Calculations on a free-standing (210) film of 4 cation layers cut from brookite (Pbca) TiO2 (indexed on a 9.2 × 5.4 × 5.1 Å cell, with 7 H2O taken up on each face per 73 Å² cell) with r²SCAN on r²SCAN+rVV10 geometries (remark: not checked against measurements; these methods wrongly put other TiO2 phases below rutile) yield a total energy minus the energies of bulk rutile (P42/mnm) and isolated H2O at 0 K of -187.4 meV per cation and a ΔE_bulk of the parent crystal vs. rutile (P42/mnm) of -28.7 meV per cation.